DFT results

BaNiO2, (100) film, about 14 Å thick, with Se for the outermost O
functional: hybrid DFT (HSE06)
maximum local spin moment: 0.237 μB

wolframite nickel tungsten oxide, (010) slab, 11.2-Å-thick slab
functional: vdW-DF
remark: not the ground state
maximum local spin moment: 1.574 μB

rhombohedral manganese gallium nitride (Mn₃GaN) in R3̄m
functional: HSE03
maximum local spin moment: 2.968 μB
expt.: Mn3GaN (cubic, Pm-3m): ordered moment = 2.34 μB (for Mn, 4.2 K)

monoclinic gadolinium orthoniobate (GdNbO₄) in P2/c, (001) slab, 10.6-Å-thick slab
functional: DFT (r2SCAN)
maximum local spin moment: 6.941 μB

monoclinic In₅Ga₂PSb₆ in Cm, v_Ga[0] (site 1 of 2), simulation box of 42 atoms
functional: BEEF-vdW
maximum local spin moment: 0.101 μB

monoclinic CuI₂O₆ in P2₁/m
functional: DFT (LDA)
maximum local spin moment: 0.001 μB

keatite (silicon(IV) oxide) in P4₃2₁2, F_O (site 1 of 3), substituted fraction x = 1/24
functional: hybrid DFT (HSE06)
remark: doubtful: differences from other cells or methods may come from unequal k-meshes, smearings or other settings
maximum local spin moment: 0.137 μB

monoclinic VSn₂S₄Se₂ in C2/m
functional: HSE06+D3(BJ)
maximum local spin moment: 1.100 μB

cubic barium europium rhenium oxide (Ba₂EuReO₆) in Fm3̄m, (110) slab, 11.9-Å-thick slab
functional: hybrid DFT (HSE06)
remark: not the ground state
maximum local spin moment: 6.625 μB

monoclinic cesium calcium manganese chloride (CsCaMnCl₆) in C2, (100) slab, 13.8-Å-thick slab
functional: DFT (r2SCAN)
maximum local spin moment: 3.761 μB

monoclinic Cd₆MgMnS₄Se₄ in P2/m
functional: hybrid DFT (HSE06)
maximum local spin moment: 4.471 μB

spinel nickel orthogermanate
functional: mBEEF
maximum local spin moment: 1.667 μB
expt.: ordered moment = 2.2 μB (spinel, for Ni, neutron diffraction)

CuNiO2 in C2/m, (100) surface, 9.7 Å film
functional: DFT (r2SCAN)
remark: doubtful
maximum local spin moment: 1.559 μB
electronic density of states near the Fermi level (within about 0.2 eV): 0.262 states/eV per atom
spin polarization near the Fermi level: -28.48 %

Cs2CaMnF6 in Fm-3m
functional: DFT-PBEsol
maximum local spin moment: 4.368 μB

orthorhombic europium dihydride (EuH₂) in Pnma, (010) slab, 5.4-Å-thick slab
functional: DFT (r2SCAN)
maximum local spin moment: 6.585 μB

Mg2MnI4Br2 in C2/m
functional: hybrid DFT (HSE06)
maximum local spin moment: 4.545 μB

tetragonal Ce-Ni-Ga compound Ce₂NiGa₁₀ in I4/mmm, v_Ga[0] (site 2 of 4), simulation box of 26 atoms
functional: BEEF-vdW
maximum local spin moment: 0.912 μB

CuNb2O6, (100) film, about 11 Å thick (on the ordered crystal's own axes), with S for the outermost O
functional: hybrid DFT (HSE06)
maximum local spin moment: 0.766 μB

tetragonal Rb₂VF₂Br₄ in I4/mmm
functional: HSE03
maximum local spin moment: 1.006 μB

Cs2NiCl5 in I4mm
functional: optB86b-vdW
maximum local spin moment: 0.650 μB

monoclinic lanthanum iron aluminum oxide (La₂FeAlO₆) in C2/m
functional: DFT-PBEsol
maximum local spin moment: 3.771 μB

monoclinic indium manganese zirconium sulfide (In₂MnZr₂S₆) in C2/m, (010) slab, 10.9-Å-thick slab
functional: DFT (r2SCAN)
remark: not the ground state
maximum local spin moment: 4.297 μB

rhombohedral VP₂S₆ in R3
functional: DFT (LDA)
maximum local spin moment: 1.074 μB

trigonal plutonium(III) oxysulfide (Pu₂O₂S) in P3̄m1
functional: DFT (r2SCAN)
maximum local spin moment: 4.928 μB